PET-OMat-S (machine-learned potential) run on Ge1 Si6 Sn5 [Cm, No. 8] finished: elastic Debye temperature = 283.5 K